Calculated properties

HSE06 run on hexagonal perovskite CsVCl3 finished: net magnetic moment μ = 0.60 Bohr magnetons per atom